At the r2SCAN+U level, NiSeO4·H2O (space group C2/c) shows a largest atomic moment of 1.72 μB, a magnetisation of 0.00 T and a lead of parallel spins over the best other order of -4 meV per magnetic atom. According to r2SCAN+rVV10, In7PtAs8S32 (space group C2) (remark: the magnetic order is undecided) has a net moment of 0.02 μB/atom. According to r2SCAN+rVV10, AlTh2 (space group I4/mcm) has a shear modulus of 29 GPa and a Young's modulus of 76 GPa. According to r2SCAN meta-GGA, the (10-1) face of monoclinic WCdSr2O6 (remark: perhaps lowered by a distortion) has a surface energy of 1.04 J/m2. According to r2SCAN meta-GGA, SnRh3Mg2 (space group Cmmm) has a shear modulus of 83 GPa and a Young's modulus of 210 GPa. According to r2SCAN meta-GGA, RhTcHf2 (space group Fm-3m) has a bulk modulus of 198 GPa. According to r2SCAN meta-GGA, a neutral vacancy on the Fe sublattice in Fe2CaSi2 (space group I4/mmm) (Fe-rich) has a defect formation energy of 1.72 eV. At the r2SCANh level, Sr24InSb8O24B7 (space group P-6m2) shows an energy of formation of -2.50 eV/atom. At the r2SCAN+rVV10 level, Bi2Ti4O11 (space group C2/m) shows a net moment of 0.00 μB/atom. At the r2SCAN meta-GGA level, Ga4Co (space group Im-3m) shows a largest atomic moment of 0.93 μB, a magnetisation of 0.15 T, a size of the spin polarisation at Fermi level of 13 % and a lead of parallel spins over the best other order of 72 meV per magnetic atom. According to r2SCAN meta-GGA, B20 AlPt (space group P2_13) has a net moment of 0.00 μB/atom. According to r2SCAN meta-GGA, InCu5Pt6 (space group C2/m) has a shear modulus of 65 GPa and a Young's modulus of 176 GPa. Measurements on NbB2 (P6/mmm) find a density of 6.97 g/cm³ (hexagonal) and a cohesive energy of 7.05 eV per atom (hexagonal, atomization energy from thermochemical data at 298 K). According to r2SCAN meta-GGA, hexagonal NbB2 has a density of 6.86 g/cm³, an energy above competing phases of 2 meV/atom, a cohesive energy of 7.00 eV/atom and a states at Fermi level of 0.33 per eV per atom. According to r2SCAN meta-GGA, Al4Gd4O11 (space group Pm) has a shear modulus of 113 GPa and a Young's modulus of 280 GPa. According to r2SCAN meta-GGA, InY3O6 (space group Ia-3) has an electronic permittivity by r2SCAN of 3.87. At the r2SCAN meta-GGA level, Sn2RuCa (space group Cmcm) shows an energy of formation of -0.43 eV/atom. At the r2SCAN meta-GGA level, the (103) surface of AgZn2GaS4 (space group I-4) shows a surface energy of 0.56 J/m2. According to the study of adsorption in HSE06+D4 (starting from r2SCAN's structures), the (110) surface of Ga8SbAs7 (space group F-43m) (remark: on one of two sides that nearly tie) has an adsorption energy of O by HSE06+D4 of 1.01 eV, an adsorption energy of S by HSE06+D4 of -0.15 eV and an adsorption energy of O less that of S by HSE06+D4 of 1.162 eV. At the r2SCAN meta-GGA level, a C interstitial in Ti5Ge4 (space group Pnma) shows a binding energy of one added C atom of -1.32 eV, a volume that one added C atom takes up of 5.4 Å³ and a change of the cell's net moment with one C atom added of 0.00 μB. At the the study of adsorption in HSE06+D4 (starting from r2SCAN's structures) level, the (010) face of GaInTe3 (space group Cc) shows an adsorption energy of CO by HSE06+D4 of -0.37 eV. According to HSE06 hybrid DFT, BaSe2 (space group C2/c) has a theoretical band gap of 1.64 eV. According to r2SCAN+U, Ca3InV4P8O32 (space group Cm) (remark: the magnetic order is undecided) has a net moment of 0.10 μB/atom. According to DFT (PBEsol), NiNb3Si3 (space group C2/m) has a density of 6.97 g/cm³, an energy above competing phases of 42 meV/atom and a states at Fermi level of 0.53 per eV per atom. At the r2SCAN meta-GGA level, AuInTe2 (space group I-42m) shows a shear modulus of 8 GPa and a Young's modulus of 21 GPa.